DFT results

compound	space group	system	method	remark	substitution energy E_sub [eV]
TaNb3As2P2	P1	W substituting for Nb (next to 2 As and 4 P), 1 in 9	PBEsol	-	1.29
KAuC2	P4/mmm	Ag substituting for Au, 1 in 8	vdW-DF	doubtful: it includes the strain energy of another functional's geometry	0.65
L12 TaRh3	Pm-3m	Nb substituting for Rh, 1 in 24	r2SCAN	-	0.97
ordered AlP0.625Sb0.375	Amm2	S incorporated on the P sublattice (S_P) (site 1 of 4), 1 in 20	PBEsol	doubtful	0.11
Al2 Co1	P4/mmm	Zn incorporated on the Al sublattice (Zn_Al), 1 in 16	r²SCAN+SOC	doubtful: it includes the strain energy of another functional's geometry	0.41
Pt1 Te4 Ti1	P-3m1	As incorporated on the Te sublattice (As_Te) (next to 3 Ti), 1 in 16	r2SCAN	doubtful: it includes the strain energy of another functional's geometry	0.52
Cs4RbCuO2Se	P4/mmm	Ba substituting for Rb, 1 in 4	PBEsol	-	-0.65
Cu1 K1 Se3 Zr1	Cmcm	As incorporated on the Se sublattice (As_Se) (3-fold site), 1 in 18	PBEsol	-	1.73
In3 Ru2 Sc3	P-62m	Cd incorporated on the In sublattice (Cd_In), 1 in 9	MACE-MPA-0 (machine-learned potential)	-	0.29
ordered Ge0.4Si0.6	I-4m2	Sn incorporated on the Si sublattice (Sn_Si) (site 2 of 3), 1 in 18	PBEsol	-	0.43
Al4 C5 Zr2	C2/m	In incorporated on the Al sublattice (In_Al) (site 1 of 2), 1 in 12	PBEsol	doubtful: it relaxed to a cell whose proportions differ from the given one's by over 8%	2.91
Na1 Rb1 S1	P4/nmm	Cd incorporated on the Na sublattice (Cd_Na), 1 in 8	HSE06	doubtful: it includes the strain energy of another functional's geometry	2.25
ordered Ba0.5Ca0.5ZnGa	P-3m1	Cd incorporated on the Ga sublattice (Cd_Ga), 1 in 8	LDA	doubtful: it includes the strain energy of another functional's geometry	0.54
SnSiGe2	P-4m2	Ga substituting for Si (site 2 of 2), 1 in 6	PBEsol	-	-0.12
cubic BaFeO3	Pm-3m	Sb substituting for Fe, 1 in 7	PBEsol	-	-0.85
Ca1 Pd1 Sn1	P31m	Ag incorporated on the Pd sublattice (Ag_Pd) (next to 6 Ca and 3 Sn), 1 in 9	HSE06	-	1.29
Si1 Ta2	I4/mcm	Pb incorporated on the Si sublattice (Pb_Si), 1 in 8	r2SCAN	-	4.70
Al2 Au2 La1 Zn1	C2/m	Ni incorporated on the Au sublattice (Ni_Au), 1 in 8	PBEsol	-	0.51
Mn1 Rh2 Ti3	P4/mmm	Zr incorporated on the Ti sublattice (Zr_Ti) (14-fold site), 1 in 12	HSE06	-	0.54
Pt1 Ru1 Sc1 Sn1	I-4m2	Ge incorporated on the Sn sublattice (Ge_Sn), 1 in 8	MACE-MPA-0 (machine-learned potential)	-	0.27
Ba4 Ni1 O8 Sb1	P2/m	Lu incorporated on the Ba sublattice (Lu_Ba) (site 2 of 2), 1 in 8	r2SCAN	-	-1.39
Mn1 Sc2 Si2 Ti1	P-4m2	Fe incorporated on the Mn sublattice (Fe_Mn), 1 in 4	r2SCAN	doubtful	0.27
In5 Sr1	F-43m	Ag incorporated on the In sublattice (Ag_In) (6-fold site), 1 in 20	PBEsol	doubtful	0.01
CuInTe2	I-42d	Mn substituting for Cu, 1 in 10	r2SCAN	doubtful	0.04
Cd1 Hg2 S3	Cc	Br incorporated on the S sublattice (Br_S) (site 3 of 3), 1 in 18	SCAN+rVV10	doubtful: it includes the strain energy of another functional's geometry	-0.04
B3 Mo5	Fmmm	S incorporated on the B sublattice (S_B) (10-fold site), 1 in 12	PBEsol	-	0.57
As4 Ga6 P1 Sb1	Pmm2	Te incorporated on the As sublattice (Te_As) (site 3 of 4), 1 in 8	SCAN	doubtful: it includes the strain energy of another functional's geometry	1.09
Al6C3N2	R-3m	In substituting for Al (next to 1 C and 3 N), 1 in 18	rMS-RPBEl	doubtful: it includes the strain energy of another functional's geometry	2.37
NaMnO4	P21/c	Cr substituting for Mn, 1 in 4	HSE06	-	-1.65
ordered CaSe0.25Te0.75	Cmmm	S incorporated on the Se sublattice (S_Se), 1 in 4	HSE06	-	0.02
ordered Bi2S0.5Te2.5	P1	Sb incorporated on the Te sublattice (Sb_Te) (site 5 of 5), 1 in 15	rev-vdW-DF2	doubtful: it includes the strain energy of another functional's geometry	0.87
SrPdSb	I41md	Na substituting for Sr, 1 in 10	r2SCAN	-	1.98